Computed values

Compound, Space group, Case, Functional, Computed band gap [eV]
tetragonal Fe2Al(100) surface, I4/mmm, 4.3 Å thick, DFT-PBEsol, 0.00